Calculated properties

| formula | symmetry | case | theory | result |
|---|---|---|---|---|
| PdV2Te6 | #12 | freestanding sheet, layer count 2 | HSE06+D3(BJ) | calculated bandgap energy 0.0 eV |
| BaSr2CrF8(110) surface | #2 | 7.1 Å slab | DFT (r2SCAN) | surface energy 0.4 J/m2 |
| InGaSSe2 | R3m | - | PET-OMat-S+D3(BJ) (machine-learned potential) | isotropic shear modulus μ (Hill approximation) 17.50 GPa; Young's modulus (Voigt–Reuss–Hill average) 44.50 GPa; stiffness matrix element C11 91.83 GPa; stiffness matrix element C12 32.25 GPa; stiffness matrix element C13 14.75 GPa; stiffness matrix element C33 31.65 GPa |
| Co7Ga3(010) surface | #12 | 6.0 Å slab | DFT (r2SCAN) | workfunction 4.8 eV |
| RhIn2 | - | (10-10)-oriented film, thickness of about 13 Å, with substitution of the outermost In by Al | DFT (r2SCAN) | workfunction 4.4 eV |
| Mg2Ir3Zn6 | #12 | neutral Ir monovacancy (next to 2 Mg and 10 Zn), periodic cell with 33 atoms | DFT (r2SCAN) | DOS near E_F (about ±0.4 eV) 0.369 states/eV per atom |
| InBi(11-20) surface | #187 | 15.4 Å slab | DFT (r2SCAN) | ⟨d_NN⟩ 3.085 Å; slab thickness between the outermost nuclei 14.99 Å; shortest interatomic distance 3.050 Å |
| Ti3Pd2Al2 | R-3m | neutral Al vacancy, 28-atom cell, from the pure elements | DFT (PBEsol) | E_f 1.6 eV |